* Cu (Fm-3m, cubic), freestanding 1.14 nm (110) film, slab of 9 atomic layers, ordered N adlayer (5.5 atoms/nm²) on the top surface, 300 K, transport along [1-10], projected onto atomic spheres: r2SCAN meta-GGA (remark: the adsorbed layer is unstable against desorbing as molecules) G_layer/G_total (ballistic, layer 6 from the top) 9.7 %, G_layer/G_total (ballistic, layer 7 from the top) 10.8 %, G_layer/G_total (ballistic, layer 8 from the top) 9.9 %, G_layer/G_total (ballistic, layer 9 from the top) 10.1 %
* Al3Ni2 (P-3m1, trigonal), Re atom occupying a Ni lattice site, element-rich limits at μi = μi(pure element) or where a vacancy formation energy reaches zero, other compounds neglected: PBEsol on r2SCAN geometries (remark: not checked against measurements) solution energy of Re under Ni-rich conditions, relative to bulk Re 2.45 eV, solution energy of Re under Al-rich conditions, relative to bulk Re 0.89 eV
* wurtzite AlN (P63mc, hexagonal), Ti atom occupying an Al lattice site neighboring an interstitial H atom, charge +1, spin 1/2, about Cs symmetry, nucleus: N with 3 Al at 1.88 to 1.89 Å and 1 Ti at 2.07 Å, 2.07 Å from the atom with the most spin: r2SCAN on HSE06 geometries (remark: this charge is never the stable one) ¹⁴N quadrupole coupling constant e²qQ/h 0.24 MHz, integrated spin magnetization in the atom's Voronoi volume 0.032 electrons
* Ga-doped polar orthorhombic ZrO2 (Pca2₁) with Ga on 6.25% of cation sites and charge-compensating vacancies on 1.56% of O sites, ε = -1% (biaxial), (001) film, Zr30Ga2O63 SQS supercell, uniform P reversal, spacer and polar layers trading places: DFT (PBEsol) (remark: the same calculation in r2SCAN+rVV10 missed its lab check; real films switch at far lower fields) ideal coercive field from the steepest point of the switching energy profile, forward 6.5 MV/cm, Ec,int from the path's maximum slope, backward direction 3.5 MV/cm